Relaxed structures from a DFT study of gaseous BMe2(NC4H8); name: dimethyl(pyrrolidino)borane

They can include metastable forms and fragments. An ion may have rearranged or come apart. Learned potentials proposed many of the starting structures.

The neutral form of BMe2(NC4H8) (1 B, 6 C, 14 H and 1 N atoms, singlet), relaxed in ωB97X-D3(BJ):
22
pbc="F F F"
B -0.829 0.304 -1.05
C -1.982 1.379 -0.852
H -2.807 1.234 -1.569
H -2.411 1.401 0.162
H -1.578 2.39 -1.047
C -0.641 -0.407 -2.457
H -1.323 -1.275 -2.519
H 0.375 -0.781 -2.656
H -0.927 0.261 -3.287
C 1.25 0.182 2.041
C 1.51 -1.2 1.437
C 1.106 -1.002 -0.025
N 0.019 -0.012 0.021
C -0.05 0.603 1.355
H 1.171 0.177 3.139
H 2.065 0.872 1.764
H 2.548 -1.544 1.55
H 0.852 -1.947 1.913
H 0.772 -1.935 -0.501
H 1.959 -0.616 -0.613
H -0.924 0.221 1.914
H -0.156 1.695 1.281

The cation of BMe2(NC4H8) (1 B, 6 C, 14 H and 1 N atoms, charge +1, doublet), relaxed in ωB97X-D3(BJ):
22
pbc="F F F"
B -0.667 0.163 -1.287
C 0.142 -0.26 -2.545
H -0.218 0.241 -3.455
H 1.233 -0.146 -2.466
H -0.061 -1.341 -2.689
C -2.108 0.744 -1.255
H -1.992 1.847 -1.291
H -2.693 0.512 -0.353
H -2.683 0.471 -2.151
C 1.113 0.504 2.077
C 0.975 -1.018 1.956
C 0.713 -1.216 0.462
N 0.02 -0.006 0.043
C 0.08 1.019 1.074
H 0.922 0.88 3.091
H 2.121 0.833 1.779
H 1.866 -1.564 2.291
H 0.116 -1.383 2.539
H 0.128 -2.107 0.181
H 1.65 -1.25 -0.131
H -0.94 1.073 1.508
H 0.284 2.003 0.622

The neutral form of BMe(NC4H8) (1 B, 5 C, 11 H and 1 N atoms, doublet), relaxed in ωB97X-D3(BJ):
18
pbc="F F F"
B 1.071 -0.449 1.478
C 2.257 0.544 1.757
H 2.845 0.715 0.836
H 2.95 0.205 2.54
H 1.859 1.528 2.068
C -1.184 0.583 -1.299
C -1.389 -0.933 -1.224
C -0.989 -1.242 0.217
N 0.121 -0.313 0.485
C 0.101 0.798 -0.492
H -2.028 1.098 -0.811
H -1.105 0.967 -2.327
H -2.417 -1.248 -1.46
H -0.707 -1.444 -1.924
H -1.832 -1.039 0.902
H -0.667 -2.281 0.376
H 0.124 1.772 0.02
H 0.991 0.74 -1.141

The cation of BMe(NC4H8) (1 B, 5 C, 11 H and 1 N atoms, charge +1, singlet), relaxed in ωB97X-D3(BJ):
18
pbc="F F F"
B 1.306 0.056 -0.995
C 2.503 0.133 -1.902
H 3.413 -0.222 -1.391
H 2.664 1.194 -2.17
H 2.347 -0.435 -2.833
C -1.229 -0.697 1.51
C -1.824 0.525 0.811
C -0.61 1.184 0.159
N 0.261 0.006 -0.201
C -0.239 -1.243 0.483
H -0.701 -0.401 2.43
H -1.98 -1.453 1.778
H -2.55 0.219 0.042
H -2.328 1.217 1.499
H -0.055 1.812 0.872
H -0.844 1.77 -0.74
H 0.603 -1.797 0.92
H -0.737 -1.868 -0.272

The anion of BMe(NC4H8) (1 B, 5 C, 11 H and 1 N atoms, charge -1, singlet), relaxed in ωB97X-D3(BJ):
18
pbc="F F F"
B 0.76 -1.021 1.546
C 2.009 -0.072 1.939
H 2.676 0.082 1.06
H 2.632 -0.479 2.749
H 1.662 0.935 2.263
C -0.798 0.915 -1.328
C -1.249 -0.54 -1.51
C -1.225 -1.049 -0.067
N -0.034 -0.437 0.509
C 0.235 0.829 -0.189
H -1.662 1.528 -1.015
H -0.388 1.369 -2.247
H -2.233 -0.635 -2
H -0.508 -1.096 -2.11
H -2.147 -0.718 0.459
H -1.159 -2.14 0.038
H 0.161 1.698 0.491
H 1.265 0.832 -0.589
